Cs$_{2}$Ag$_{3}$In [Pmma]; r²SCAN; G: 14 GPa; Young's modulus of elasticity: 34 GPa
LaPdIn$_{2}$ [Cmcm]; r²SCAN; enthalpy of formation: -0.8 eV per atom
Mg2GeSiN4 [Pc], temperature: 300; Boltzmann equation in r2SCAN; isotropic average of the lattice thermal conductivity at room temperature at the r2SCAN level: 55.7 W/(m K); minimum over directions of the lattice thermal conductivity κ$_{l}$ at room temperature from r2SCAN Boltzmann transport: 52.38 W/(m K); ratio of κ$_{L}$ in the most conductive direction to that in the least conductive at room temperature (Boltzmann transport, r²SCAN): 1.12; ⟨Γ/ω⟩ (phonon BTE, r2SCAN, 300 K): 0.42 %; ratio of coherence conductivity κ$_{c}$ to total lattice thermal conductivity κ$_{L}$ at room temperature (BTE with the r2SCAN functional): 0.35 %
cuprite Cu$_{2}$O; an optimally tuned hybrid (PBE-based); optimally tuned short-range exact-exchange fraction: 26.7 %; WF spread Ω for the orbital used to tune the hybrid: 0.80 Å²
Rb$_{2}$LiGaF$_{6}$ [R$\bar{3}$m]; r²SCAN; bulk modulus B$_{0}$: 47 GPa
TlBi$_{3}$O$_{4}$Br$_{2}$ [Amm2]; HSE; calculated energy band gap: 2.3 eV
Tm$_{10}$In$_{3}$Sb$_{3}$ [P$\bar{6}$2m]; r2SCAN+rVV10; intermediate principal plasma energy normalized to the largest: 1; flat-surface absorptance averaged over the solar spectrum: 50 %; visible light transmittance of a film 10 nm thick: 29 %; plasmonic quality factor −ε$_{1}$/ε$_{2}$ at 633 nm: 0.00; reflectance (633 nm): 49 %; polarization-dependent reflectance difference (633 nm): 2 points
ScHf$_{3}$N$_{2}$ [P$\bar{3}$m1]; r²SCAN; ρ: 10.79 g/cm^3; ΔE vs. competing phases: 100 meV/atom; energy of cohesion: 6.79 eV per atom; total DOS at the Fermi energy: 0.79 per eV per atom
Pb7SCl12 [R-3]; r2SCAN+rVV10; ρ: 4.78 g/cm^3; ΔE vs. competing phases: 101 meV/atom; energy of cohesion: 3.31 eV per atom
La$_{2}$SbO [P4/nmm]; Ziman's formula (on r2SCAN's electron-phonon coupling, with PBEsol's spin-orbit correction); d ln ρ$_{e}$-ph/dT at room temperature (r2SCAN, SOC-corrected where applicable): 0.363 % per K
In$_{5}$Bi$_{3}$(103) surface [I4/mcm]; r2SCAN+rVV10; surface energy: 0.5 J/m^2
orthorhombic Ba2SiO4 [Pnma]; a photodiode's simulation (drift-diffusion, with HSE06's gap and AMSET on r2SCAN's bands); product of 3 dB bandwidth and QE: 0.00 GHz; quantum efficiency η at λ = 248 nm: 0.00 %
cubic double perovskite Sr$_{2}$AlNbO$_{6}$(110) surface; r2SCAN+rVV10; surface energy: 1.7 J/m^2
Y$_{4}$Al$_{4}$O$_{11}$ [P1]; strained cells' levels (r2SCAN, without spin-orbit coupling); conduction-band deformation potential: 2.3 eV
Li$_{5}$ReN$_{4}$(011) surface [Pmmn]; r2SCAN+rVV10; surface energy: 0.9 J/m^2
AgMg$_{2}$InTe$_{4}$ [Pmn2$_{1}$]; r2SCAN+rVV10; G: 13 GPa; Young's modulus of elasticity: 34 GPa